First-principles data

Q: What does transition-state theory on optB88-vdW//r²SCAN+rVV10 give for the reaction RuO4 → RuO4* (in which the surface's Si-N bond parts) at a full inhibitor layer of butyltrihydroxysilane (bound by Si(nBu)(OH)3 + NH2* → SiC4H11O3* + NH3; 3.4 per nm²), less one molecule per cell, on amorphous Si3N4 with surface densities of 4.3 NH2 and 4.3 NH per nm² (at a gas pressure of 10 Pa, in a 1.16 nm² simulation cell) (remark: not checked against measurements; a structure isn't fully relaxed; from a constrained structure, not a true saddle; its edge-sharing tetrahedra may be unusually reactive; one patch of a glass that a learned potential made; other bonds change too; the final products' energy is unknown; the reference layer relaxed to a lower form; the slab has a lower form; with estimated vibrations)?
A: The log10 of the net rate per site in s⁻¹ at 150 °C, for this reaction in the absence of competing ones is -43.5, the log10 of the net rate per site in s⁻¹ at 250 °C, for this reaction in the absence of competing ones is -35.0 and the log10 of the net rate per site in s⁻¹ at 350 °C, for this reaction in the absence of competing ones is -29.3.

Task: estimate the DFT (r2SCAN) result for polar orthorhombic (Pca21) ZrO2 with La on 6.25% of the cation sites and Ta on 6.25% of the cation sites (stress-free, one quasi-random Zr28La2Ta2O64 cell, uniform polarization reversal through the tetragonal structure) (remark: not checked against measurements; probably an upper bound).
Answer: switching barrier Eb 29.3 meV per formula unit

Q: What does hybrid DFT (HSE06) give for substitutional W on the Hf site (WHf) in monoclinic HfO2 (P21/c) (total magnetic moment 2 μB for q = -2 and 1 μB for q = -3, metastable configuration at q = -2) (remark: one charge is never the lowest (negative U); the same atoms are lower as another defect; one vibration describes it poorly; the host also self-traps holes; such values missed their lab check)?
A: The emission bandwidth at 0 K for hole capture by a center of charge -3 is 0.44 eV.

Q: What does hybrid DFT (HSE06) give for the N_O defect in a-In-Zn-O (In/Zn = 1/2) (on a fourfold-coordinated O site with Zn (1.92, 1.99, 2.06 Å) and In (2.28 Å) neighbors in the pristine host) (remark: a learned potential made the glass; not checked against measurements, and a related check on crystals missed; a single hole may be bound too weakly; one site in one model)?
A: The (+1/0) charge transition level below the CBM is 0.01 eV, the (0/−1) charge transition level below the CBM is 0.38 eV, the (+1/0) charge transition level above the VBM is 2.04 eV and the (0/−1) charge transition level above the VBM is 1.67 eV.

Task: estimate the RPBE result for a 3-atom Bi cluster on bare tetragonal W2N(001), of the β-Mo2N type (lowest form found, unreacted with the surface) (remark: the same calculation in r2SCAN+rVV10 missed its lab check; the surface is metastable, as it has a lower form).
Answer: average adatom–adatom binding energy per atom of the cluster, isolated-adatom reference (positive = attractive) -0.54 eV and binding energy per atom relative to free atoms (positive = bound) 3.22 eV

Q: What does r²SCAN+rVV10 give for the reaction C2H3O* + H2O → C2H4O + OH* at a full inhibitor layer of acetic acid (bound by AcOH → C2H3O* + O* + ½ H2; 3.9 per nm²) on clean Mo(110) (surface cell area 1.54 nm²)?
A: The Bader atomic charge of the C atom taking part in the reaction, at the transition state is -0.19 e and the Bader atomic charge of the H atom taking part in the reaction, at the transition state is 0.44 e.

Q: What does LAK + Boltzmann transport give for bcc Mo(100) capped with a thin melt-quenched Al2O3 layer (50 atoms/nm² layer, averaged over 2 samples, 159 Å² surface cell) (remark: the same calculation in r2SCAN missed its lab check; a learned potential made the layer; the bare face reconstructs in this cell)?
A: The 1 − p, with p the Fuchs specularity parameter (0 for specular reflection) is 0.850 and the (ρ_film − ρ0)·t/2 for a thick film with two identical surfaces is 11.43 μΩ cm nm.

Q: What does B3LYP-D4/C-PCM give for the third transition state in the aqueous cleavage of the Si-Sn bond of SiF3-SnH3 (a cluster model of SiGeSn) by F⁻ (3 further explicit waters, etchant at 1 mol/L, associative path; at this point: Si-Sn breaks)?
A: The Si–Sn distance to the leaving group is 3.266 Å and the magnitude of the unstable-mode frequency is 68 cm^-1.

Task: estimate the LC-ωPBE-D3(BJ)/SMD//B3LYP-D4 result for SiH2(SiH3)-Br + HF2⁻ (Si-Br cleavage in water, cluster model of halogen-etched Si) (3 additional explicit H₂O, etchant at 1 mol L⁻¹, associative reaction path) (remark: this method missed its lab check; no saddle was found, so a constrained structure stands in for it; in ωB97M-V/SMD it lies below a neighboring minimum, so is no barrier from that side).
Answer: Gibbs free energy of the first transition state (Si-F bond formation) relative to the separated reactants at 25 °C 28.7 kJ/mol

Q: What does transition-state theory on RPBE//r²SCAN+rVV10 give for the etch step (*Si)SiCl3 + HCl(g) → *SiH + SiCl4(g) (HCl breaking the last Si-Si back bond; once the site has reacted with 2 HCl) on Si(100)-(2×1) slab fully Cl-capped at the dimers, one Cl per dimer atom (1.18 nm² supercell) (remark: r2SCAN+rVV10 missed its lab check on barriers; a higher saddle may lie on the way; a lower path may exist; includes the strain of a crowded layer; other bonds change too)?
A: The lg(r/s⁻¹) per free surface site at 25 °C, starting from the gas at a pressure of 1 Torr is -34.6, the lg(r/s⁻¹) per free surface site at 250 °C, starting from the gas at a pressure of 1 Torr is -18.5 and the lg(r/s⁻¹) per free surface site at 600 °C, starting from the gas at a pressure of 1 Torr is -9.8.

Q: What does r²SCAN-D4//ωB97X-D3(BJ) give for gaseous Sn(NMe2)⁻ (triplet, anion of: (dimethylamido)tin) (remark: the singlet is spin-contaminated, so the true gap is probably about twice this)?
A: The electronic energy difference (singlet minus triplet) is 0.17 eV.

Task: estimate the CCSD(T)//ωB97X-D3(BJ) result for gaseous Ru(O)H (name: hydridooxoruthenium) (remark: not checked against measurements; a ground state's spin is unsure).
Answer: adiabatic ionisation potential (AIP) 9.02 eV, adiabatic EA 1.45 eV and anion VDE 1.45 eV

Task: estimate the ωB97X-D3(BJ) result for the gas-phase reaction HfCp2Cl2 + Si(OH)2(OSiH3)2 → Hf(OSi(OH)(OSiH3)2)Cp2Cl + HCl (second reactant: a molecular model of a geminal silanol; surface modeled: silica).
Answer: newly formed Hf–O bond distance in product 1 1.98 Å, MBO(Hf–O) for the new bond in the first product 0.92, Hirshfeld stockholder charge on the first product's hafnium atom 0.59 e, newly formed H–Cl bond distance in product 2 1.28 Å and H–Cl Mayer bond order in the second product (new bond) 0.99

Task: estimate the RPBE result for a vacancy of W next to interstitial H in 2H-WSe2 (P63/mmc) (2H polytype, at the measured lattice, charge -1, C2v symmetry, local vibrational mode: the 2nd highest of 3) (remark: the ground state's spin is unsure; may depend on the cell's size and k-points).
Answer: wave number within the harmonic approximation 1242 cm^-1

Q: What does rev-vdW-DF2 give for cyclo[CH2CH2CH2CH2CH2] adsorbed on Rh(211) (remark: this method missed its lab check)?
A: The adsorption energy ΔE_ads (exothermic negative) is -0.70 eV and the formation energy with CH4(g) and H2(g) as reference states is 2.76 eV.

Task: estimate the DFT (r2SCAN) result for polar orthorhombic (Pca21) ZrO2 with N on 3.12% of the anion sites and H on 3.12% of the anion sites (fully relaxed Zr32O60N2H2 supercell, single-domain, x_1 along the long axis and x_3 along P, with P referenced to fluorite) (remark: not checked against measurements).
Answer: elastic constant C11 357 GPa, elastic constant C22 383 GPa, elastic constant C33 387 GPa, elastic constant C23 130 GPa, elastic constant C13 106 GPa and elastic constant C12 136 GPa